harmonic transition-state theory on RPBE//rev-vdW-DF2 predicts that the reaction Ir(EtCp)(chd)* → Ir(cyclo[C(CHCH3)CHCHCHCH])(chd)* + H* on Ir(111) precovered with 3.7 NH per nm² (1.61 nm² cell, chd: 1,3-cyclohexadiene) (remark: the layer has a lower arrangement that the search missed; the search may have missed a lower arrangement of the layer; may be too fast, as any rise to the separated fragments isn't counted; the reactant is unbound in this method, so this means little) has a log10(kf/s⁻¹) at 200 °C of -5.3, a log10(kf/s⁻¹) at 300 °C of -2.1 and a log10(kf/s⁻¹) at 400 °C of 0.1.